First-principles data

Ti adatom on freestanding monolayer 1T-PtSe2 was studied in DFT-HSE06 (remark: the same atoms are lower as another defect; a hybrid suits the metal reservoir poorly; not checked against measurements), where its formation energy when neutral (from hcp Ti) equals -0.12 eV.

Within r2SCAN+rVV10, Sr-Ge co-doped wurtzite AlN with 8.33% Sr and 8.33% Ge on the cation sites (σ = 0, monodomain, single SQS configuration, Al40Sr4Ge4N48) (remark: this method missed its lab check) is found to have a piezoelectric constant d33 of 5.4 pm/V, a piezoelectric constant d31 of -2.2 pm/V, a piezoelectric constant d15 of -4.2 pm/V and a piezoelectric constant d33,f of a clamped film (along c) of 3.98 pm/V.

One CO molecule in normal-density amorphous SiO2 generated by bond switching (bottleneck geometry for a single cell: centre to nearest atom of the empty glass 2.41 Å, ring composition 8 Si and 8 O, shortest guest–glass separation C···O 2.49 Å) was studied in PBE0-D3(BJ) on r2SCAN+rVV10 geometries (remark: not checked against measurements; the glass is a bond-switching model), where its barrier to permeation (highest point of the easiest path through the glass, relative to the free gas) equals 0.72 eV and its barrier to diffusion (highest point of the easiest path through the glass, relative to the lowest site) equals 1.01 eV.

cleavage of hydrogen from surface-bound CHCC, with CCC and H both staying adsorbed, on Al3Ta(110) terminated by aluminum was studied in optB88-vdW//rev-vdW-DF2 (remark: the same calculation in rev-vdW-DF2 missed its lab check), where its activation barrier from the adsorbed reactant equals 1.70 eV.

Within r2SCAN+rVV10, gallium-doped ZrO2 in the polar Pca2_1 phase, Ga on 6.25% of cation sites with compensating V_O on 1.56% of O sites (stress-free, Zr30Ga2O63 SQS supercell, one configuration) is found to have a density of 5.975 g/cm³ and an effective polar phonon frequency of 279 cm-1.

Within PBEsol (partly with r2SCAN force constants) + T-matrix and Boltzmann transport, Pt on the Ge site (Pt_Ge) in zinc-blende GeSi (ordered host, 1×10²⁰ defects per cm³ in charge state 0) (remark: the same calculation in r2SCAN missed its lab check; rough, as its electronic state depends on the k-points; the real, disordered material conducts heat much less well; rough, as an atom is too loosely held to be harmonic; the force constants are rough) is found to have a mean phonon-defect scattering rate from the force-constant change alone (0.5 THz) of 23 ns⁻¹, a mean phonon-defect scattering rate from the force-constant change alone (1 THz) of 110 ns⁻¹, a mean phonon-defect scattering rate from the force-constant change alone (1.5 THz) of 38 ns⁻¹, a mean phonon-defect scattering rate from the force-constant change alone (2 THz) of 33 ns⁻¹, a mean phonon-defect scattering rate from the force-constant change alone (3 THz) of 85 ns⁻¹ and a mean phonon-defect scattering rate from the force-constant change alone (4 THz) of 62 ns⁻¹.

Within RPBE//rev-vdW-DF2, the reaction MoO2(NH2)Cl2* → MoO2(NH2)Cl* + Cl* on Mo/N-terminated β-Mo2N(001) (remark: this method puts whole depositions too far uphill) is found to have a reaction energy (each species adsorbed separately) of -0.93 eV.

the second intermediate in the aqueous cleavage of the Si-O bond of Si(OH)2F-OSi(OH)3 (a cluster model of SiO2) by HF with HCl (3 further explicit waters, etchant at 1 mol/L, its parts already together, associative path; at this point: adduct) was studied in ωB97M-V/SMD//B3LYP-D4, where its Si-O Wiberg bond order (bond to the leaving group) equals 0.39, its intrinsic atomic orbital charge on the central Si equals 1.99 e and its intrinsic atomic orbital charge on the leaving O equals -0.87 e.

Within r2SCAN on r2SCAN+rVV10 geometries, intact adsorbed AlMe3 on bare Rh(111) (coverage 1.01 per nm²) is found to have a work function with the adsorbate of 4.49 eV.

Within ωB97M-V//ωB97X-D3(BJ), the gas-phase dissociative electron attachment e⁻ + Ir(thd)(CO)2 → Ir(CO)2 + thd⁻ (thd: 2,2,6,6-tetramethyl-3,5-heptanedionato) (remark: not checked against measurements) is found to have a thermochemical threshold energy at 0 K of 1.67 eV.

Within r2SCAN-D4//ωB97X-D3(BJ), the reactant complex of the gas-phase protolysis Rh(Me-amd)(CO)2 + HCOOH → Rh(HCOO)(CO)2 + HMe-amd (singlet; HMe-amd: N,N'-dimethylacetamidine, Me-amd: N,N'-dimethylacetamidinate) (remark: not checked against measurements) is found to have an enthalpy at 298 K relative to the separated reactants of -47.6 kJ/mol.

interstitial hydrogen in amorphous indium gallium zinc oxide (In:Ga:Zn = 5:1:3) (N = 168 atoms, sample 2) was studied in HISS + transition-state theory with r2SCAN prefactors (remark: a learned potential made the glass; the activation energy is too high, to judge by measurements; the highest saddle's energy is only estimated), where its activation energy of the defect's diffusivity (charge +1, 100 to 400 °C) equals 1.71 eV and its log10 of the diffusivity's Arrhenius prefactor in cm²/s (charge +1, 100 to 400 °C) equals 0.2.

The etch step PF3(g) → F (on 1 Si) + PF2 (on 1 N), with the surface's N-Si and N-Si parted (PF3 breaking its P-F bond) on adsorbate-free β-Si3N4(10-10) (supercell cross-section 1.32 nm²) was studied in rev-vdW-DF2//r2SCAN+rVV10 (remark: not checked against measurements), where its adsorption energy before reaction (negative if bound) equals -0.67 eV and its reaction energy (from the separated reactants to the product) equals -3.94 eV.

Within rev-vdW-DF2, an ordered monolayer of the phosphonic acid C6H2F5O3P (R-PO(OH)2 → RPO3H* + H*, R = pentafluorophenyl, H* on a surface anion) on bare Cu2O(111) (3.23 molecules per nm², 2 per cell) (remark: a non-stoichiometric surface may be more stable; includes a rearrangement of the surface) is found to have a mean number of bonds to the surface of 1 per molecule and a mean bond length from the molecule's O to the surface's Cu of 1.85 Å.

β-Ga2O3 (C2/m) with F on 2.78% of the O sites (1.6×10²¹ cm⁻³) (periodic array of neutral dopants, site beside 3 Ga (1 of them tetrahedral), at the undoped r2SCAN lattice, second-lowest competing form, moved to the site beside 3 Ga (2 of them tetrahedral), site symmetry m) was studied in DFT-r2SCAN (remark: not checked against measurements), where its energy relative to the preferred form with site symmetry m equals 0.39 eV, its mean nearest-neighbor distance of F equals 2.034 Å, its shortest nearest-neighbor distance of F equals 1.958 Å, its longest nearest-neighbor distance of F equals 2.187 Å and its displacement of F from the lattice site equals 0.11 Å.

Within ωB97M-V/SMD//B3LYP-D4, the aqueous cleavage of the Si-O bond of SiF2-O in the ring SiF2O(SiH2O)2 (a cluster model of strained SiO2) by water (3 further explicit waters, in pure water, associative path) (remark: this method missed its lab check) is found to have an electronic energy of the product complex relative to the separated reactants of -40.7 kJ/mol.